* cinnabar-type HgSe (No. 154), Nb-on-Hg substitution, 1 in 12: MS1 (remark: doubtful: it includes the strain energy of another functional's geometry) ΔE_sub 1.00 eV
* Ca2Cu7Al3 intermetallic (No. 10), Si-on-Al substitution (next to 2 Al and 6 Cu), 1 in 6: PBEsol ΔE_sub -0.19 eV
* Zr3Ir intermetallic (No. 5), Co-on-Ir substitution, 1 in 8: PET-OMat-S (machine-learned potential) ΔE_sub 1.47 eV
* Ti2HfGeO8 (No. 8), Bi-on-Ti substitution (5-fold site), 1 in 6: PET-OMat-S (machine-learned potential) ΔE_sub 6.83 eV
* La2Pd2In intermetallic (No. 127), Pt-on-Pd substitution, 1 in 12: PBEsol ΔE_sub -0.55 eV
* rhombohedral BiFeO3 (R3c), Au substituting for Bi, 1 in 8: BEEF-vdW (remark: doubtful: it includes the strain energy of another functional's geometry) ΔE_sub 4.09 eV
* CdAg2SiSe3Te (No. 8), Hg-on-Cd substitution, 1 in 4: r2SCAN ΔE_sub 0.89 eV
* Zr10Si7 (P-31m), As substituting for Si (6-fold site), 1 in 21: PBEsol ΔE_sub -1.22 eV
* RhCo8S8 (rhodium cobalt sulfide) (No. 139), Fe-on-Co substitution, 1 in 16: HSE06 (remark: doubtful: the cell isn't fully relaxed) ΔE_sub 0.68 eV
* Li8N2Te (I41md), P substituting for N, 1 in 8: PBEsol ΔE_sub -0.23 eV
* Sr2CaZn3Sn4 intermetallic (No. 21), La-on-Sr substitution, 1 in 6: optPBE-vdW (remark: doubtful: it includes the strain energy of another functional's geometry) ΔE_sub -0.12 eV
* cubic ZnTe, Zr-on-Zn substitution, 1 in 16: LDA (remark: doubtful: it includes the strain energy of another functional's geometry) ΔE_sub 1.53 eV
* pyrite-type MgO2, Li-on-Mg substitution, 1 in 16: rev-vdW-DF2 (remark: doubtful: it includes the strain energy of another functional's geometry) ΔE_sub 3.32 eV
* YMn7O12 (Im-3), Pb substituting for Mn (4-fold site), 1 in 14: PBEsol (remark: not the ground state) ΔE_sub 1.93 eV
* MnPd12Au3 (P4/mmm), Zn substituting for Pd (site 5 of 5), 1 in 24: PET-OMat-S (machine-learned potential) ΔE_sub -1.20 eV
* Al5InP4Sb2 (No. 156), Sn-on-Al substitution (site 1 of 5), 1 in 15: PBEsol ΔE_sub 1.43 eV
* 2H-WSe2, Ce-on-W substitution, 1 in 8: rVV10 ΔE_sub -0.04 eV
* L12 Co3Ta, Si-on-Co substitution, 1 in 24: optB86b-vdW (remark: doubtful: it includes the strain energy of another functional's geometry) ΔE_sub -0.78 eV
* spinel GeCu2O4 (I41/amd), Se substituting for O, 1 in 16: HSE06 (remark: doubtful: it includes the strain energy of another functional's geometry) ΔE_sub 3.56 eV
* chalcopyrite InAgS2 (No. 122), Hg-on-In substitution, 1 in 10: r2SCAN ΔE_sub 2.24 eV
* ZnGeO3 ilmenite, Te-on-Ge substitution, 1 in 8: HSE06 ΔE_sub 4.45 eV
* GaIn3TeSe3 (No. 8), Br-on-Te substitution (next to 3 In), 1 in 6: PET-OMat-S+D3(BJ) (machine-learned potential) ΔE_sub -0.73 eV
* PtPd5Cu6 intermetallic (No. 12), Ag-on-Cu substitution (next to 6 Pd and 2 Pt), 1 in 18: r2SCAN ΔE_sub 0.54 eV
* 211 MAX phase AlTa2C, Co-on-Ta substitution, 1 in 16: MACE-MPA-0 (machine-learned potential) ΔE_sub 1.76 eV